Simulation summary

dissociation of SiCl* into Cl* and Si* on Si-terminated C54 TiSi₂(111) by RPBE//rev-vdW-DF2 → activation energy from the adsorbed reactant 0.50 eV
surface reaction NHN_ads → NH_ads + N_ads on single-crystal Mo(110) by rev-vdW-DF2 (remark: this method missed its lab check) → activation energy from the adsorbed reactant 0.32 eV
surface reaction CH₃CH₂OH_ads → CH₃CHOH_ads + H_ads on single-crystal Ru(0001) by rev-vdW-DF2 (remark: this method missed its lab check) → activation energy from the adsorbed reactant 0.63 eV, transition-state level on the energy profile, with the gas-phase reactant as zero -0.20 eV
the reaction Rh(C2H4)2(Cp)* → Rh(cyclo[CCHCHCHCH])(C2H4)2* + H* on Rh(111) precovered with 5.1 O per nm², 1.57 nm² cell by RPBE//rev-vdW-DF2 → activation energy from the adsorbed reactant 0.85 eV, change in apparent activation energy relative to the clean surface, both measured from the gas phase -0.02 eV
Mo(NH₂)I* → Mo(NH₂)* + I* on the Mo/N-terminated β-Mo₂N(001) surface by optB88-vdW//rev-vdW-DF2 (remark: the same calculation in rev-vdW-DF2 missed its lab check; the program warned about an electronic state) → activation energy from the adsorbed reactant 0.31 eV
the reaction CH3C(O)CC(CH3)O* → CH3C(C)O* + CH3CO* on Ir(111) by rev-vdW-DF2 (remark: this method missed its lab check) → activation energy from the adsorbed reactant 0.73 eV
the reaction Zn(dmap)* → Zn* + dmap* on Ni(111), dmap: 1-dimethylamino-2-propoxide by r2SCAN+rVV10//rev-vdW-DF2 (remark: the same calculation in rev-vdW-DF2 missed its lab check) → activation energy from the adsorbed reactant 0.70 eV
the reaction SiN(CH3)2* → N(CH3)2* + Si* on W(110) by r2SCAN+rVV10//rev-vdW-DF2 (remark: the same calculation in rev-vdW-DF2 missed its lab check) → activation energy from the adsorbed reactant 0.56 eV
bond cleavage in SiIN(CH₃)₂* yielding N(CH₃)₂* and SiI* on a hexagonal MoSi₂(101̄1) surface terminated by Si atoms by r2SCAN+rVV10//rev-vdW-DF2 (remark: the same calculation in rev-vdW-DF2 missed its lab check) → activation energy from the adsorbed reactant 0.60 eV
reaction NiCp(NO)* → Ni(cyclo[CCHCHCHCH])(NO)* + H* on Ni-terminated δ-Ni2Si(100) (axes b < a < c) by optB88-vdW//rev-vdW-DF2 (remark: the same calculation in rev-vdW-DF2 missed its lab check) → activation energy from the adsorbed reactant 1.21 eV, transition-state level on the energy profile, with the gas-phase reactant as zero -1.66 eV
ALD surface step Al(N(CH₃)₂)(CH₃)* → Al(CH₃)* + N(CH₃)₂* on the Al/Sc-terminated Al₃Sc(111) slab by optB88-vdW//rev-vdW-DF2 (remark: the same calculation in rev-vdW-DF2 missed its lab check; the saddle has no imaginary mode on a rigid slab) → activation energy from the adsorbed reactant 0.73 eV
dissociation of CH₃CH* into CH₂CH* and H* on the Si-terminated TiSi(210) surface (lattice parameters b < c < a) by rev-vdW-DF2 (remark: this method missed its lab check) → activation energy from the adsorbed reactant 0.63 eV
the reaction SiH2Cl2* → SiH2Cl* + Cl* on Si-terminated NbSi2(10-12) by rev-vdW-DF2 (remark: this method missed its lab check) → activation energy from the adsorbed reactant 0.21 eV, transition-state level on the energy profile, with the gas-phase reactant as zero -0.73 eV
dissociation of adsorbed AlHCl into AlH* and Cl* on Al-terminated θ-CuAl₂(001) by rev-vdW-DF2 (remark: this method missed its lab check) → activation energy from the adsorbed reactant 0.39 eV
elementary step SiCl₃F* + * → SiCl₂F* + Cl* on tetragonal WSi₂(112) with Si termination by r2SCAN+rVV10//rev-vdW-DF2 (remark: the same calculation in rev-vdW-DF2 missed its lab check; DFT didn't follow the whole path; the saddle is mainly another motion than the bond's breaking) → activation energy from the adsorbed reactant 0.43 eV, transition-state level on the energy profile, with the gas-phase reactant as zero 0.02 eV
reaction Hf(HI)N* → HfN* + HI* on Hf/N-terminated HfN(100) by optB88-vdW//rev-vdW-DF2 (remark: the same calculation in rev-vdW-DF2 missed its lab check; the program warned about an electronic state; freeing the products takes more than this barrier; the saddle is mainly another motion than the bond's breaking; a reactant or product has no intact minimum) → activation energy from the adsorbed reactant 0.25 eV